{"formula": "InAl4As3Sb2", "sg": "C2", "xc": "PBEsol", "remark": "doubtful", "static dielectric constant": 14}
{"formula": "SrZn2F6", "sg": "P-31m", "xc": "PBEsol", "static dielectric constant": 8}
{"formula": "Sr2MgSb2", "sg": "Cmc21", "xc": "PBEsol", "remark": "doubtful", "static dielectric constant": 17}
{"formula": "MgZn2SnSe4", "sg": "I-42m", "xc": "PBEsol", "static dielectric constant": 12}
{"formula": "K3RbLi4Te4", "sg": "I4mm", "xc": "PBEsol", "static dielectric constant": 9}
{"formula": "RbAgAu2Se2", "sg": "C2/m", "xc": "PBEsol", "static dielectric constant": 10}
{"formula": "K3NbO2Se2", "sg": "Fmm2", "xc": "PBEsol", "static dielectric constant": 7}
{"formula": "La4Al3GaO12", "sg": "P-1", "xc": "r²SCAN", "static dielectric constant": 27}
{"formula": "cubic Cs2SnBr6", "xc": "PBEsol", "remark": "doubtful", "static dielectric constant": 7}
{"formula": "FrKCl2", "sg": "R-3m", "xc": "PBEsol", "static dielectric constant": 6}
{"formula": "RbBe2F5", "sg": "C2", "xc": "PBEsol", "static dielectric constant": 5}
{"formula": "MgSiPAs", "sg": "I212121", "xc": "PBEsol", "remark": "doubtful", "static dielectric constant": 12}
{"formula": "ZrGeO4", "sg": "P4/nbm", "xc": "PBEsol", "static dielectric constant": 21}
{"formula": "BeCu2SiTe4", "sg": "I-42m", "xc": "r2SCAN+D3(BJ)-ATM", "remark": "doubtful", "static dielectric constant": 12}
{"formula": "zinc-blende CdS", "xc": "PBEsol", "remark": "doubtful", "static dielectric constant": 10, "lab value": "CdS (hexagonal, P63mc): static permittivity 8.9 (single crystal)"}
{"formula": "CsKLi2Cd2O4", "sg": "Cm", "xc": "PBEsol", "static dielectric constant": 11}
{"formula": "BaSrMgS2I2", "sg": "I4mm", "xc": "N12", "static dielectric constant": 15}
{"formula": "zinc-blende AlP", "sg": "F-43m", "xc": "r²SCAN", "static dielectric constant": 9, "lab value": "static permittivity 9.8 (300 K)"}
{"formula": "Cs2CuBrCl6", "sg": "I4/mmm", "xc": "PBEsol", "remark": "doubtful", "static dielectric constant": 17}
{"formula": "rock-salt SrS", "xc": "r²SCAN", "static dielectric constant": 10, "lab value": "static permittivity 9.4"}
{"formula": "Zn3AsPO8", "sg": "P1", "xc": "r2SCAN+D3(BJ)", "static dielectric constant": 9}
{"formula": "CuAgB2S4", "sg": "I-4", "xc": "PBEsol", "static dielectric constant": 10}
{"formula": "Ca4PoTe3", "sg": "Pm-3m", "xc": "GAM", "static dielectric constant": 16}
{"formula": "ScSi2TaO8", "sg": "I-4m2", "xc": "PBEsol", "static dielectric constant": 13}
{"formula": "Mg6ZnO7", "sg": "I4/mmm", "xc": "PBEsol", "static dielectric constant": 11}